Computed values

Compound, Symmetry, System, Theory, Result
Ga3AlSb4, P-4m2, -, DFT (PBEsol), shear modulus (Hill average) 30.66 GPa; Young's modulus (Hill average) 77.03 GPa; elastic constant C11 99.09 GPa; elastic constant C12 21.07 GPa; elastic constant C13 38.31 GPa
Al1 Ga3 P4, #156, -, DFT (PBEsol), shear modulus (Hill average) 49.95 GPa; Young's modulus (Hill average) 125.3 GPa; elastic constant C11 158.3 GPa; elastic constant C12 55.14 GPa; elastic constant C13 38.46 GPa
Ru1 Ta1 Ti1 W1, #216, -, MACE-MPA-0 (machine-learned potential), shear modulus (Hill average) 77.95 GPa; Young's modulus (Hill average) 213.4 GPa; elastic constant C11 377.5 GPa; elastic constant C12 218.1 GPa; elastic constant C44 76.79 GPa; Poisson's ratio (Hill average) 0.369
Al1 B1 N2, #115, +1.5% shear strain between [001] and [100], DFT (PBEsol), shear modulus (Hill average) 182.4 GPa; Young's modulus (Hill average) 446.4 GPa; energy relative to the unstrained cell 1.143 meV/atom; shear stress 3.043 GPa; Poisson's ratio (Hill average) 0.224
Al5 Mo2 Rh1, #123, -, PET-OMat-S (machine-learned potential), shear modulus (Hill average) 66.14 GPa; Young's modulus (Hill average) 173.5 GPa; elastic constant C11 217.2 GPa; elastic constant C12 150.6 GPa; elastic constant C13 100.4 GPa; elastic constant C33 247.2 GPa
Cs1 F4 K3, #221, -, PET-OMAD-S (machine-learned potential), shear modulus (Hill average) 14.23 GPa; Young's modulus (Hill average) 36.52 GPa; highest zone-centre vibration of the computed cell 233.6 cm⁻¹; energy of mixing from CsF and KF in the Fm-3m structure 43.13 meV/atom; Poisson's ratio (Hill average) 0.283; longitudinal speed of sound in a polycrystal 3.837 km/s
C2 Nb1 Si1, #156, -, PET-OMat-S (machine-learned potential), shear modulus (Hill average) 75.62 GPa; Young's modulus (Hill average) 199.6 GPa; elastic constant C11 332.8 GPa; elastic constant C12 126.1 GPa; elastic constant C13 86.70 GPa; elastic constant C33 397.1 GPa
niobium monoarsenide, #109, -, DFT (PBEsol), shear modulus (Hill average) 95.48 GPa; Young's modulus (Hill average) 242.9 GPa; elastic constant C11 291.4 GPa; elastic constant C12 155.2 GPa; elastic constant C13 122.5 GPa; elastic constant C33 235.7 GPa